Formula, System, Method, Remark, "O 1s binding energy (referenced to the vacuum level of the adsorbate-free surface, calibrated to one measured line) [eV]", O 1s core-level shift with respect to the substrate line [eV], Initial-state O 1s chemical shift referenced to the substrate signal [eV], Screening component of the substrate-referenced oxygen 1s binding-energy shift [eV]
(101) surface of α-cristobalite SiO₂ with a single-silanol density of 4.9 nm⁻², "surface O atom (bonded to H and Si, and to Hf of the adsorbate; donating an H bond to O; level with the adsorbate-free surface's top heavy atom) beside the adsorbed product of the step Hf-O-H* + TiCl4 → Hf-O-TiCl3* + HCl (earlier: HfCl4 binds at O-H and loses Cl as HCl, then H2O replaces the grafted group's Cl with OH, releasing HCl (three times)), surface concentration Γ = 0.61 nm⁻²", r²SCAN ΔSCF on r²SCAN+rVV10 geometries, "its lab check passed, but had no case like this; the product may have lower forms", 539.84, 1.87, 1.76, 0.11